hybrid DFT (HSE06) gives Rb3Ce2MgS6 (C2/m) a max abs(m) in Ce atomic spheres of 0.99 μ_B.
hybrid DFT (HSE06) predicts that Ni3VSe3S (R3m) has a max abs(m) in Ni atomic spheres of 0.94 μ_B and a max abs(m) in V atomic spheres of 0.13 μ_B.
hybrid DFT (HSE06) predicts that LaCe2O4Br (P2/m) has a max abs(m) in Ce atomic spheres of 0.92 μ_B.
hybrid DFT (HSE06) predicts that Zn₂AgRb₃F₉ (No. 164) has a max abs(m) in Ag atomic spheres of 0.65 μ_B.
hybrid DFT (HSE06) gives Nb₄AuP₂S₂₀ (No. 15) a max abs(m) in Nb atomic spheres of 0.26 μ_B.
hybrid DFT (HSE06) predicts that Cu2AlCl6 (Ibam) has a max abs(m) in Cu atomic spheres of 0.49 μ_B.